Calculated properties

Compound & Space group & Case & Functional & Remark & Substitutional energy [eV] \\
\hline
InAl3P4 & P-4m2 & Sn substituting for Al (site 1 of 2), 1 in 12 & LDA & doubtful: it includes the strain energy of another functional's geometry & 1.99 \\
rhombohedral Zr3Mo3N4 & R32, #155 & tungsten on the zirconium site (W_Zr), 1 of 12 replaced & OFR2 & doubtful: it includes the strain energy of another functional's geometry & 2.46 \\
ZrRuAl & P31m & Zn substituting for Al, 1 in 9 & r2SCAN & - & 0.82 \\
orthorhombic ordered In0.5Al0.5P & Aem2, #39 & tin on the indium site (Sn_In) (site 1 of 2), 1 of 8 replaced & r2SCAN+rVV10+SOC & doubtful & 1.42 \\